Relaxed structures from a DFT study of OOH adsorbed on Mo(110) precovered with 2.9 (CH3)3CN per nm²

They can include metastable forms and reference structures, such as a clean host or a free molecule. Learned potentials proposed many of the starting structures, and made any amorphous part.

A slab (C20H46Mo100N5O2), relaxed in rev-vdW-DF2 with the first 50 atoms held:
173
Lattice="13.6343 0 0 -4.5448 12.8545 0 0 0 27.5" pbc="T T F"
Mo 0 0 6
Mo 2.727 0 6
Mo 5.454 0 6
Mo 8.181 0 6
Mo 10.907 0 6
Mo -0.909 2.571 6
Mo 1.818 2.571 6
Mo 4.545 2.571 6
Mo 7.272 2.571 6
Mo 9.998 2.571 6
Mo -1.818 5.142 6
Mo 0.909 5.142 6
Mo 3.636 5.142 6
Mo 6.363 5.142 6
Mo 9.089 5.142 6
Mo -2.727 7.713 6
Mo 0 7.713 6
Mo 2.727 7.713 6
Mo 5.454 7.713 6
Mo 8.181 7.713 6
Mo -3.636 10.284 6
Mo -0.909 10.284 6
Mo 1.818 10.284 6
Mo 4.545 10.284 6
Mo 7.272 10.284 6
Mo 0.909 1.286 8.226
Mo 3.636 1.286 8.226
Mo 6.363 1.286 8.226
Mo 9.089 1.286 8.226
Mo 11.816 1.286 8.226
Mo 0 3.856 8.226
Mo 2.727 3.856 8.226
Mo 5.454 3.856 8.226
Mo 8.181 3.856 8.226
Mo 10.907 3.856 8.226
Mo -0.909 6.427 8.226
Mo 1.818 6.427 8.226
Mo 4.545 6.427 8.226
Mo 7.272 6.427 8.226
Mo 9.999 6.427 8.226
Mo -1.818 8.998 8.226
Mo 0.909 8.998 8.226
Mo 3.636 8.998 8.226
Mo 6.363 8.998 8.226
Mo 9.089 8.998 8.226
Mo -2.727 11.569 8.226
Mo 0 11.569 8.226
Mo 2.727 11.569 8.226
Mo 5.454 11.569 8.226
Mo 8.181 11.569 8.226
Mo 1.824 2.575 10.4
Mo 10.011 2.574 10.426
Mo 11.809 5.125 10.418
Mo 5.467 7.716 10.449
Mo -3.63 10.297 10.441
Mo 1.831 10.275 10.395
Mo 7.281 10.265 10.447
Mo 2.728 0.012 10.457
Mo 8.185 0.01 10.467
Mo 13.629 -0.001 10.471
Mo -0.897 2.565 10.462
Mo 4.537 2.574 10.465
Mo 7.283 2.563 10.463
Mo 0.905 5.134 10.479
Mo 3.639 5.147 10.485
Mo 6.35 5.125 10.45
Mo 9.076 5.142 10.462
Mo -2.723 7.714 10.478
Mo -0.003 7.705 10.468
Mo 2.74 7.717 10.479
Mo 8.176 7.716 10.474
Mo -0.901 10.281 10.464
Mo 4.543 10.282 10.462
Mo 0.922 12.847 10.463
Mo 6.365 12.849 10.489
Mo 0.933 1.304 12.62
Mo 3.627 1.269 12.576
Mo 5.514 3.841 12.639
Mo 10.917 3.84 12.564
Mo 0.002 3.866 12.573
Mo 8.19 3.871 12.578
Mo 1.81 6.437 12.61
Mo 10.081 6.371 12.576
Mo 0.932 9.031 12.629
Mo 3.638 8.976 12.589
Mo 6.346 9.01 12.634
Mo -2.672 11.511 12.587
Mo 2.713 11.535 12.625
Mo 5.523 11.512 12.588
Mo 0.014 11.566 12.571
Mo 6.34 1.293 12.65
Mo 9.098 1.265 12.661
Mo 11.77 1.317 12.653
Mo 2.725 3.805 12.655
Mo -0.922 6.423 12.66
Mo 4.536 6.401 12.67
Mo 7.287 6.434 12.652
Mo -1.84 9.014 12.653
Mo 9.101 9.025 12.664
Mo 8.219 11.606 12.677
N 7.698 0.276 13.919
N 13.191 0.418 13.941
N 4.111 4.749 13.935
N -0.431 8.047 13.911
N 7.749 8.04 13.927
H 1.525 6.791 15.118
H 5.081 11.827 15.207
H 2.515 3.044 15.311
C 7.796 0.145 15.405
C 13.345 0.494 15.43
H 1.898 0.559 15.428
H 0.341 2.588 15.393
C 4.002 4.619 15.43
H -0.783 5.798 15.443
C -0.289 7.924 15.395
C 7.816 8.04 15.421
H 3.61 10.844 15.449
H -3.327 11.765 15.443
H 4.921 2.651 15.496
H 1.808 4.683 15.485
H 7.169 5.952 15.514
H 9.962 8.373 15.53
H 1.814 8.524 15.47
H 9 9.87 15.511
H 9.432 1.586 15.56
H 12.227 2.358 15.629
H 6.091 3.995 15.613
H 8.927 6.174 15.604
H 3.597 6.756 15.611
H 5.639 8.214 15.571
H 6.507 9.759 15.644
H 1.4 11.87 15.596
H 5.731 0.775 15.745
H 7.812 2.299 15.742
H -2.192 6.874 15.652
C 1.178 7.657 15.721
H -0.111 10.07 15.719
H 7.68 11.503 15.725
C 4.115 11.778 15.745
C 2.638 4.03 15.797
H -1.782 9.468 15.809
C -3.462 12.791 15.833
H 11.256 0.134 15.87
C -0.414 1.955 15.886
C 5.088 3.654 15.919
C 7.961 6.598 15.924
C -1.128 6.743 15.903
C 9.034 8.839 15.893
C 8.427 1.419 15.984
H 5.252 6.274 16.047
C 6.542 8.705 15.959
C 1.851 12.791 15.998
C 4.199 5.978 16.102
C -0.737 9.231 16.061
C 7.687 12.538 16.095
H 1.31 7.362 16.777
H 4.334 11.732 16.825
H 2.549 3.899 16.886
H -3.361 12.758 16.93
H -0.272 2.037 16.975
H 5.062 3.582 17.018
H -1.017 6.633 16.992
H 7.91 6.558 17.024
H 9.072 8.876 16.995
H 8.52 1.344 17.079
H 6.518 8.671 17.06
H 1.908 12.707 17.094
H 3.899 5.928 17.16
H -0.649 9.145 17.155
H 7.82 12.519 17.188
O 0.952 5.761 18.224
O 2.1 5.394 18.946
H 1.886 5.671 19.861

A slab (C20H46Mo100N5O2), relaxed in rev-vdW-DF2 with the first 50 atoms held:
173
Lattice="13.6343 0 0 -4.5448 12.8545 0 0 0 27.5" pbc="T T F"
Mo 0 0 6
Mo 2.727 0 6
Mo 5.454 0 6
Mo 8.181 0 6
Mo 10.907 0 6
Mo -0.909 2.571 6
Mo 1.818 2.571 6
Mo 4.545 2.571 6
Mo 7.272 2.571 6
Mo 9.998 2.571 6
Mo -1.818 5.142 6
Mo 0.909 5.142 6
Mo 3.636 5.142 6
Mo 6.363 5.142 6
Mo 9.089 5.142 6
Mo -2.727 7.713 6
Mo 0 7.713 6
Mo 2.727 7.713 6
Mo 5.454 7.713 6
Mo 8.181 7.713 6
Mo -3.636 10.284 6
Mo -0.909 10.284 6
Mo 1.818 10.284 6
Mo 4.545 10.284 6
Mo 7.272 10.284 6
Mo 0.909 1.286 8.226
Mo 3.636 1.286 8.226
Mo 6.363 1.286 8.226
Mo 9.089 1.286 8.226
Mo 11.816 1.286 8.226
Mo 0 3.856 8.226
Mo 2.727 3.856 8.226
Mo 5.454 3.856 8.226
Mo 8.181 3.856 8.226
Mo 10.907 3.856 8.226
Mo -0.909 6.427 8.226
Mo 1.818 6.427 8.226
Mo 4.545 6.427 8.226
Mo 7.272 6.427 8.226
Mo 9.999 6.427 8.226
Mo -1.818 8.998 8.226
Mo 0.909 8.998 8.226
Mo 3.636 8.998 8.226
Mo 6.363 8.998 8.226
Mo 9.089 8.998 8.226
Mo -2.727 11.569 8.226
Mo 0 11.569 8.226
Mo 2.727 11.569 8.226
Mo 5.454 11.569 8.226
Mo 8.181 11.569 8.226
Mo -0.896 2.567 10.446
Mo 1.826 2.581 10.391
Mo 6.342 5.14 10.437
Mo 11.777 5.151 10.433
Mo 5.459 7.711 10.445
Mo -3.627 10.292 10.448
Mo 1.827 10.286 10.388
Mo 4.534 10.285 10.447
Mo 7.281 10.257 10.437
Mo 2.724 0.012 10.457
Mo 8.189 0.004 10.471
Mo 4.541 2.576 10.453
Mo 7.294 2.562 10.479
Mo 10.015 2.568 10.456
Mo 0.904 5.139 10.475
Mo 3.637 5.148 10.483
Mo 9.077 5.141 10.467
Mo -2.722 7.734 10.455
Mo 0.01 7.695 10.476
Mo 2.734 7.714 10.485
Mo 8.204 7.694 10.487
Mo -0.895 10.288 10.471
Mo 0.923 12.848 10.462
Mo 6.364 12.846 10.482
Mo 9.084 12.853 10.465
Mo 0.008 3.85 12.547
Mo 0.956 1.306 12.619
Mo 3.625 1.271 12.567
Mo 6.318 1.3 12.637
Mo 2.723 3.835 12.648
Mo 5.501 3.835 12.629
Mo 10.958 3.766 12.562
Mo 8.112 3.928 12.579
Mo -0.899 6.428 12.642
Mo 7.285 6.453 12.648
Mo -1.888 9.029 12.607
Mo 3.644 8.988 12.572
Mo 6.325 9.006 12.608
Mo 0.954 9.062 12.623
Mo -2.682 11.514 12.596
Mo 5.531 11.532 12.575
Mo 0.02 11.552 12.583
Mo 2.728 11.581 12.628
Mo 9.126 1.212 12.728
Mo 11.836 1.249 12.651
Mo 4.498 6.389 12.682
Mo 1.79 6.457 12.687
Mo 9.076 8.996 12.681
Mo 8.223 11.575 12.663
Mo 10.115 6.387 12.927
N 13.271 0.348 13.946
N 0.376 7.516 13.917
N 7.656 8.098 13.948
N 7.614 0.317 13.973
O 9.434 3.11 14.02
N 4.131 4.712 13.961
O 10.309 6.06 14.638
H 9.429 3.368 14.962
H -1.137 9.443 15.038
H -2.007 7.865 15.263
C 13.373 0.426 15.436
H 0.474 2.48 15.398
H 3.033 2.61 15.393
H 5.434 2.816 15.427
C 4.096 4.516 15.447
C 0.157 7.72 15.386
C 7.592 8.173 15.444
H 6.351 9.967 15.401
H 3.428 10.796 15.361
H 4.895 11.807 15.397
H 1.155 11.859 15.411
C 7.588 0.096 15.452
H 1.921 0.386 15.51
H 1.967 4.035 15.473
H 6.704 6.212 15.537
H 5.423 8.458 15.467
H 1.268 9.58 15.537
H 8.99 9.845 15.476
H -3.38 11.628 15.512
H 12.347 2.348 15.592
H 6.282 4.366 15.61
C -1.158 8.48 15.593
H 11.248 0.136 15.746
H 5.509 0.746 15.692
H -0.803 5.787 15.68
H 2.286 8.141 15.731
C 2.918 3.615 15.835
H 2.982 6.322 15.835
H 9.723 8.254 15.822
C 6.332 8.957 15.838
H 7.645 11.482 15.757
C 3.873 11.706 15.798
C -0.324 1.895 15.88
H 7.66 2.229 15.9
C 5.38 3.81 15.899
H 0.962 5.765 15.932
H 8.46 6.22 15.854
H 4.738 6.557 15.857
C -3.478 12.66 15.893
C 1.597 12.73 15.922
H 9.254 1.403 15.953
C 7.52 6.76 16.026
C 1.3 8.565 15.966
C 8.838 8.879 15.985
C 3.933 5.867 16.138
C 0.051 6.357 16.082
C 7.651 12.535 16.068
C 8.182 1.305 16.187
H -1.313 8.731 16.656
H 2.857 3.509 16.931
H 6.261 9.051 16.934
H 3.942 11.569 16.891
H -0.21 1.971 16.973
H 5.381 3.677 16.993
H -3.419 12.627 16.993
H 1.572 12.55 17.009
H 7.312 6.796 17.108
H 1.2 8.648 17.061
H 8.735 9.07 17.066
H 3.933 5.754 17.234
H -0.103 6.492 17.165
H 7.708 12.575 17.167
H 8.084 1.173 17.276

A slab (C20H46Mo100N5O2), relaxed in rev-vdW-DF2 with the first 50 atoms held:
173
Lattice="13.6343 0 0 -4.5448 12.8545 0 0 0 27.5" pbc="T T F"
Mo 0 0 6
Mo 2.727 0 6
Mo 5.454 0 6
Mo 8.181 0 6
Mo 10.907 0 6
Mo -0.909 2.571 6
Mo 1.818 2.571 6
Mo 4.545 2.571 6
Mo 7.272 2.571 6
Mo 9.998 2.571 6
Mo -1.818 5.142 6
Mo 0.909 5.142 6
Mo 3.636 5.142 6
Mo 6.363 5.142 6
Mo 9.089 5.142 6
Mo -2.727 7.713 6
Mo 0 7.713 6
Mo 2.727 7.713 6
Mo 5.454 7.713 6
Mo 8.181 7.713 6
Mo -3.636 10.284 6
Mo -0.909 10.284 6
Mo 1.818 10.284 6
Mo 4.545 10.284 6
Mo 7.272 10.284 6
Mo 0.909 1.286 8.226
Mo 3.636 1.286 8.226
Mo 6.363 1.286 8.226
Mo 9.089 1.286 8.226
Mo 11.816 1.286 8.226
Mo 0 3.856 8.226
Mo 2.727 3.856 8.226
Mo 5.454 3.856 8.226
Mo 8.181 3.856 8.226
Mo 10.907 3.856 8.226
Mo -0.909 6.427 8.226
Mo 1.818 6.427 8.226
Mo 4.545 6.427 8.226
Mo 7.272 6.427 8.226
Mo 9.999 6.427 8.226
Mo -1.818 8.998 8.226
Mo 0.909 8.998 8.226
Mo 3.636 8.998 8.226
Mo 6.363 8.998 8.226
Mo 9.089 8.998 8.226
Mo -2.727 11.569 8.226
Mo 0 11.569 8.226
Mo 2.727 11.569 8.226
Mo 5.454 11.569 8.226
Mo 8.181 11.569 8.226
Mo 1.826 2.578 10.408
Mo 10.012 2.574 10.425
Mo 6.351 5.125 10.45
Mo 11.809 5.124 10.417
Mo 5.464 7.716 10.446
Mo -3.629 10.296 10.444
Mo 1.831 10.276 10.394
Mo 7.28 10.265 10.446
Mo 2.728 0.011 10.458
Mo 8.185 0.009 10.466
Mo 13.631 0.001 10.472
Mo -0.899 2.564 10.462
Mo 4.537 2.574 10.468
Mo 7.285 2.561 10.461
Mo 0.905 5.132 10.478
Mo 3.637 5.146 10.486
Mo 9.079 5.141 10.461
Mo -2.723 7.713 10.478
Mo -0.004 7.706 10.466
Mo 2.739 7.72 10.476
Mo 8.177 7.716 10.475
Mo -0.901 10.28 10.463
Mo 4.542 10.284 10.459
Mo 0.923 12.846 10.464
Mo 6.364 12.849 10.488
Mo 0.928 1.3 12.616
Mo 3.628 1.266 12.575
Mo 5.525 3.837 12.632
Mo 10.92 3.841 12.57
Mo -0.003 3.87 12.573
Mo 8.196 3.87 12.577
Mo 1.801 6.44 12.598
Mo 7.291 6.435 12.646
Mo 10.088 6.37 12.578
Mo 0.932 9.028 12.636
Mo 3.634 8.971 12.592
Mo 6.34 9.009 12.63
Mo -2.673 11.506 12.593
Mo 2.711 11.53 12.627
Mo 5.517 11.51 12.587
Mo 0.013 11.561 12.57
Mo 6.344 1.288 12.65
Mo 9.099 1.265 12.659
Mo 11.768 1.316 12.656
Mo 2.726 3.802 12.674
Mo -0.916 6.427 12.666
Mo 4.529 6.401 12.669
Mo -1.838 9.007 12.651
Mo 9.096 9.016 12.667
Mo 8.212 11.596 12.67
N 7.705 0.272 13.918
N 13.185 0.4 13.927
N 4.156 4.764 13.93
N -0.421 8.044 13.934
N 7.732 8.043 13.928
H 2.502 3.05 15.038
H 5.122 11.862 15.185
H 1.946 0.449 15.35
H -3.333 11.67 15.303
C 7.812 0.136 15.403
C 13.392 0.437 15.412
H 0.421 2.513 15.35
H 4.945 2.616 15.449
C 4.004 4.575 15.411
H 1.464 6.864 15.431
C -0.368 8.011 15.428
C 7.768 8.027 15.424
H 3.675 10.843 15.433
H 1.812 4.652 15.476
H 7.107 5.944 15.482
H 5.589 8.185 15.535
H 1.726 8.627 15.548
H 9.425 1.602 15.562
H 6.093 3.976 15.632
H -0.806 5.879 15.599
H 8.865 6.152 15.602
H -2.254 6.912 15.591
H 9.907 8.357 15.58
H -1.907 9.555 15.627
H 6.443 9.738 15.634
H 8.95 9.855 15.554
H 1.438 11.825 15.591
H 7.792 2.288 15.746
H 12.329 2.315 15.742
C 2.636 3.949 15.682
H 3.537 6.69 15.676
H -0.244 10.176 15.651
H 7.663 11.483 15.701
C 4.161 11.786 15.73
C -3.42 12.684 15.745
H 5.733 0.721 15.78
H 11.309 0.147 15.932
C -0.3 1.89 15.903
C 5.089 3.609 15.9
C 7.897 6.58 15.912
C -1.216 6.842 15.949
C 1.077 7.797 15.876
C 6.48 8.682 15.943
C 8.974 8.821 15.928
C 8.422 1.418 15.985
C -0.886 9.345 15.983
C 1.877 12.748 16.003
C 7.73 12.506 16.099
C 4.142 5.905 16.152
H 5.186 6.236 16.161
H 2.551 3.563 16.716
H 4.392 11.74 16.807
H -3.268 12.611 16.832
H -0.037 1.942 16.97
H 5.027 3.498 16.994
H 7.829 6.528 17.011
H 1.144 7.704 16.972
H 6.439 8.641 17.043
H 8.99 8.851 17.03
H 8.518 1.341 17.08
H -1.225 6.831 17.051
H -0.899 9.327 17.084
H 1.95 12.64 17.098
H 3.81 5.79 17.197
H 7.913 12.45 17.184
O 3.527 1.031 17.582
O 2.561 1.898 18.116
H 4.234 1.04 18.262

A slab (C20H46Mo100N5O2), relaxed in rev-vdW-DF2 with the first 50 atoms held:
173
Lattice="13.6343 0 0 -4.5448 12.8545 0 0 0 27.5" pbc="T T F"
Mo 0 0 6
Mo 2.727 0 6
Mo 5.454 0 6
Mo 8.181 0 6
Mo 10.907 0 6
Mo -0.909 2.571 6
Mo 1.818 2.571 6
Mo 4.545 2.571 6
Mo 7.272 2.571 6
Mo 9.998 2.571 6
Mo -1.818 5.142 6
Mo 0.909 5.142 6
Mo 3.636 5.142 6
Mo 6.363 5.142 6
Mo 9.089 5.142 6
Mo -2.727 7.713 6
Mo 0 7.713 6
Mo 2.727 7.713 6
Mo 5.454 7.713 6
Mo 8.181 7.713 6
Mo -3.636 10.284 6
Mo -0.909 10.284 6
Mo 1.818 10.284 6
Mo 4.545 10.284 6
Mo 7.272 10.284 6
Mo 0.909 1.286 8.226
Mo 3.636 1.286 8.226
Mo 6.363 1.286 8.226
Mo 9.089 1.286 8.226
Mo 11.816 1.286 8.226
Mo 0 3.856 8.226
Mo 2.727 3.856 8.226
Mo 5.454 3.856 8.226
Mo 8.181 3.856 8.226
Mo 10.907 3.856 8.226
Mo -0.909 6.427 8.226
Mo 1.818 6.427 8.226
Mo 4.545 6.427 8.226
Mo 7.272 6.427 8.226
Mo 9.999 6.427 8.226
Mo -1.818 8.998 8.226
Mo 0.909 8.998 8.226
Mo 3.636 8.998 8.226
Mo 6.363 8.998 8.226
Mo 9.089 8.998 8.226
Mo -2.727 11.569 8.226
Mo 0 11.569 8.226
Mo 2.727 11.569 8.226
Mo 5.454 11.569 8.226
Mo 8.181 11.569 8.226
Mo 1.827 2.581 10.428
Mo 10.006 2.577 10.427
Mo 6.327 5.136 10.444
Mo 11.786 5.138 10.417
Mo 5.46 7.72 10.444
Mo 1.835 10.281 10.365
Mo 7.284 10.265 10.448
Mo 9.979 10.302 10.419
Mo 2.716 0.025 10.493
Mo 8.191 0.007 10.46
Mo 10.911 0 10.485
Mo 13.624 0.001 10.482
Mo -0.906 2.567 10.46
Mo 4.529 2.59 10.466
Mo 7.275 2.566 10.46
Mo 0.905 5.147 10.482
Mo 9.071 5.147 10.463
Mo 3.632 5.162 10.477
Mo 0.002 7.699 10.46
Mo 2.733 7.713 10.479
Mo 8.174 7.705 10.471
Mo 10.899 7.717 10.484
Mo -0.911 10.292 10.466
Mo 4.55 10.28 10.464
Mo 0.922 12.848 10.457
Mo 6.349 1.318 12.625
Mo 5.495 3.841 12.63
Mo -0.093 3.928 12.555
Mo 8.178 3.869 12.565
Mo 10.868 3.871 12.569
Mo 7.259 6.438 12.624
Mo -1.873 9.039 12.58
Mo 0.961 9.037 12.616
Mo 3.635 8.974 12.577
Mo 6.316 9.029 12.604
Mo 0.101 11.495 12.566
Mo 5.522 11.523 12.579
Mo 2.701 11.551 12.629
Mo 3.659 1.249 12.659
Mo 9.093 1.259 12.669
Mo 11.753 1.323 12.661
Mo 0.851 1.406 12.688
Mo 2.662 3.826 12.697
Mo 1.737 6.441 12.689
Mo 4.494 6.374 12.678
Mo 10.014 6.432 12.667
Mo -0.965 6.455 12.671
Mo 9.098 9.062 12.665
Mo -2.708 11.508 12.653
Mo 8.236 11.626 12.698
N 7.7 0.267 13.928
O 2.362 2.147 13.917
N 8.595 7.45 13.926
N 0.32 7.554 13.941
N 13.15 0.421 13.999
N 4.123 4.719 13.963
O -1.194 12.345 14.013
H -1.661 8.988 15.017
H -1.169 12.351 14.987
H 6.264 7.913 15.153
H -0.171 9.934 15.317
H 4.95 11.697 15.322
C 7.742 0.148 15.415
H 1.968 5.266 15.401
C 8.409 7.533 15.408
C 0.13 7.78 15.409
H 7.263 9.371 15.393
C 13.201 0.485 15.492
H 0.155 2.588 15.526
C 4.056 4.671 15.46
H 7.615 5.489 15.477
H -1.536 6.377 15.538
H 3.407 10.833 15.489
H 5.71 0.905 15.638
H 9.448 1.497 15.61
H 12.03 2.325 15.616
H 4.391 2.535 15.587
H 5.892 3.504 15.621
H 4.176 6.846 15.626
H 1.975 8.908 15.63
C -0.73 9.035 15.619
H 9.688 9.286 15.61
H -3.441 11.805 15.613
H 1.288 11.978 15.569
H 1.725 0.644 15.682
H 7.869 2.3 15.736
H 2.211 3.537 15.716
C 7.126 8.322 15.706
H 7.639 11.432 15.746
H 6.564 12.851 15.733
H 9.344 5.615 15.827
H 5.731 5.998 15.759
C 3.961 11.731 15.809
C 2.603 4.54 15.93
H 0.037 5.652 15.911
H 10.512 7.728 15.903
C 6.308 0.039 15.957
C 8.425 1.389 16.006
C -0.627 1.939 15.95
C 4.846 3.461 15.966
C 4.672 5.948 16.029
C 8.371 6.109 15.985
C -0.567 6.561 16.032
H 2.15 7.179 15.995
C -3.626 12.823 16.003
C 1.48 8.038 16.091
C 9.578 8.281 16.053
C 7.536 12.478 16.076
H -1.036 9.136 16.674
H 6.88 8.313 16.78
H 4.113 11.682 16.899
H -0.58 2.004 17.05
H 2.526 4.731 17.012
H 6.315 -0.001 17.058
H 8.481 1.319 17.105
H 4.842 3.433 17.069
H 4.593 5.965 17.129
H 8.153 6.129 17.065
H -0.745 6.722 17.108
H 9.407 8.393 17.136
H -3.628 12.776 17.103
H 1.329 8.243 17.163
H 7.556 12.504 17.178

A slab (C20H46Mo100N5O2, net moment 0.7 μB), relaxed in rev-vdW-DF2 with the first 50 atoms held:
173
Lattice="13.6343 0 0 -4.5448 12.8545 0 0 0 27.5" pbc="T T F"
Mo 0 0 6
Mo 2.727 0 6
Mo 5.454 0 6
Mo 8.181 0 6
Mo 10.907 0 6
Mo -0.909 2.571 6
Mo 1.818 2.571 6
Mo 4.545 2.571 6
Mo 7.272 2.571 6
Mo 9.998 2.571 6
Mo -1.818 5.142 6
Mo 0.909 5.142 6
Mo 3.636 5.142 6
Mo 6.363 5.142 6
Mo 9.089 5.142 6
Mo -2.727 7.713 6
Mo 0 7.713 6
Mo 2.727 7.713 6
Mo 5.454 7.713 6
Mo 8.181 7.713 6
Mo -3.636 10.284 6
Mo -0.909 10.284 6
Mo 1.818 10.284 6
Mo 4.545 10.284 6
Mo 7.272 10.284 6
Mo 0.909 1.286 8.226
Mo 3.636 1.286 8.226
Mo 6.363 1.286 8.226
Mo 9.089 1.286 8.226
Mo 11.816 1.286 8.226
Mo 0 3.856 8.226
Mo 2.727 3.856 8.226
Mo 5.454 3.856 8.226
Mo 8.181 3.856 8.226
Mo 10.907 3.856 8.226
Mo -0.909 6.427 8.226
Mo 1.818 6.427 8.226
Mo 4.545 6.427 8.226
Mo 7.272 6.427 8.226
Mo 9.999 6.427 8.226
Mo -1.818 8.998 8.226
Mo 0.909 8.998 8.226
Mo 3.636 8.998 8.226
Mo 6.363 8.998 8.226
Mo 9.089 8.998 8.226
Mo -2.727 11.569 8.226
Mo 0 11.569 8.226
Mo 2.727 11.569 8.226
Mo 5.454 11.569 8.226
Mo 8.181 11.569 8.226
Mo 1.823 2.575 10.4
Mo 10.011 2.574 10.426
Mo 11.809 5.125 10.418
Mo 5.467 7.716 10.449
Mo -3.63 10.296 10.442
Mo 1.832 10.276 10.395
Mo 7.281 10.265 10.447
Mo 2.728 0.011 10.457
Mo 8.185 0.01 10.467
Mo 13.629 -0.001 10.471
Mo -0.898 2.564 10.462
Mo 4.537 2.574 10.465
Mo 7.282 2.563 10.464
Mo 0.904 5.133 10.479
Mo 3.639 5.147 10.484
Mo 6.349 5.125 10.45
Mo 9.076 5.142 10.463
Mo -2.723 7.714 10.478
Mo -0.003 7.705 10.468
Mo 2.74 7.718 10.478
Mo 8.176 7.716 10.475
Mo -0.9 10.281 10.463
Mo 4.543 10.283 10.461
Mo 0.922 12.847 10.463
Mo 6.365 12.849 10.489
Mo 0.932 1.304 12.621
Mo 3.626 1.269 12.576
Mo 6.339 1.294 12.65
Mo 5.512 3.842 12.64
Mo 10.918 3.84 12.565
Mo 0.003 3.868 12.574
Mo 8.19 3.871 12.579
Mo 1.807 6.436 12.608
Mo 10.083 6.371 12.577
Mo 0.933 9.03 12.631
Mo 3.636 8.975 12.59
Mo 6.345 9.01 12.633
Mo -2.671 11.51 12.586
Mo 2.713 11.534 12.626
Mo 5.522 11.512 12.587
Mo 0.014 11.565 12.571
Mo 9.097 1.264 12.661
Mo 11.769 1.317 12.654
Mo 2.724 3.804 12.654
Mo -0.919 6.424 12.662
Mo 4.534 6.4 12.67
Mo 7.287 6.434 12.651
Mo -1.838 9.011 12.652
Mo 9.1 9.023 12.664
Mo 8.22 11.605 12.676
N 7.696 0.276 13.92
N 13.191 0.417 13.941
N 4.108 4.749 13.938
N -0.425 8.045 13.919
N 7.745 8.042 13.928
H 1.51 6.822 15.229
H 5.077 11.83 15.215
H 2.512 3.043 15.314
C 7.789 0.145 15.406
H 1.897 0.543 15.43
C 13.344 0.487 15.43
H 0.348 2.578 15.399
C 4 4.618 15.432
C -0.317 7.955 15.408
C 7.802 8.04 15.423
H -3.335 11.753 15.438
H 4.924 2.653 15.495
H 1.807 4.68 15.49
H -0.784 5.824 15.498
H 7.154 5.952 15.508
H 9.946 8.369 15.548
H 1.778 8.57 15.503
H 8.988 9.869 15.518
H 3.607 10.845 15.451
H 9.423 1.588 15.567
H 12.234 2.355 15.636
H 6.09 3.999 15.615
H 8.911 6.174 15.611
H 3.577 6.75 15.626
H -2.212 6.883 15.629
H 5.624 8.22 15.556
H 6.495 9.762 15.642
H 1.396 11.865 15.593
H 5.721 0.77 15.738
H 7.801 2.299 15.742
H -1.832 9.498 15.741
H -0.163 10.108 15.697
H 7.669 11.501 15.718
C 2.637 4.028 15.802
C 1.143 7.711 15.78
C 4.109 11.78 15.75
C -3.466 12.777 15.833
H 11.254 0.137 15.869
C -0.409 1.948 15.89
C 5.088 3.655 15.92
C 7.943 6.598 15.925
C -1.156 6.775 15.92
C 9.017 8.838 15.903
C 8.416 1.42 15.988
H 5.241 6.285 16.039
C 6.525 8.707 15.953
C -0.796 9.271 16.034
C 1.843 12.789 15.995
C 4.192 5.977 16.106
C 7.682 12.535 16.093
H 4.324 11.735 16.83
H 2.553 3.892 16.89
H 1.254 7.483 16.852
H -3.366 12.739 16.929
H -0.266 2.024 16.98
H 5.063 3.58 17.02
H 7.884 6.557 17.024
H -1.086 6.698 17.015
H 9.047 8.877 17.005
H 8.505 1.346 17.083
H 6.493 8.668 17.054
H -0.746 9.208 17.132
H 1.897 12.707 17.092
H 3.909 5.92 17.169
H 7.815 12.511 17.186
O 0.896 5.674 18.331
O 2.042 5.302 19.026
H 1.84 5.55 19.953
